Computed values

TiScN2 [#123] by DFT (r2SCAN) → electronic density of states at the Fermi level N(E_F) 0.283 states/eV per atom, average electron speed at the Fermi level 6.534 10⁵ m/s, modulus of rigidity (Hill average) 190.8 GPa, E_VRH 456.7 GPa, elastic modulus C11 497.8 GPa, elastic modulus C12 132.1 GPa
Sb3AlB2P6 [#157] by PW91 → density of states within about 0.4 eV of the Fermi energy 0.218 states/eV per atom
AlGa5N6 [#156], (0001) plane strained biaxially by +2.4%, remaining dimensions unchanged by GW (G0W0@PBE) → calculated band gap 3.01 eV
vanadium diselenide [#164], lattice parameters set to SnSe2 values by PBE+D3(BJ) → density of states within about 0.2 eV of the Fermi energy 1.171 states/eV per atom, spin polarisation near the Fermi level 83.11 %, largest local spin magnetic moment μ_spin 1.411 μB
HgK4As2 [#166] by PBE+D3 → min. optical phonon freq. at Γ (imag. as negative) 30.73 1/cm
MoW2 [I4/mmm], on the lattice of NbW2 by DFT (PBEsol) → average nearest-neighbor distance 2.761 angstrom, ⟨d_NN⟩ (Mo site, 8-fold coordination) 2.761 angstrom
WMoS2Se2, sheet by MS2 → calculated E_g^dir 1.581 eV
palladium diphosphide [#15], under biaxial strain of +1.5% in the (001) plane by DFT (LDA) → min. optical phonon freq. at Γ (imag. as negative) 120.5 1/cm
Sn2Si5 [#74] by rSCAN → calculated band gap 0.00 eV
Pt2Si3 [#194], under biaxial strain of -2.25% in the (0001) plane by MACE-MPA-0 (machine-learned potential) → mean atomic volume 15.6 A^3/atom
VCl [#225] by DFT (PBEsol) (remark: not the ground state) → largest local spin magnetic moment μ_spin 2.825 μB
MgIrAs2 [R3m], at 3 GPa by DFT (PBE) → a-axis lattice constant 4.023 angstrom, c 19.73 angstrom, theoretical density 6.599 g/cm^3, average nearest-neighbor distance 2.406 angstrom, shortest Ir–neighbor distance in the first coordination shell 2.345 angstrom, longest center-to-vertex distance in the Ir coordination polyhedron 2.380 angstrom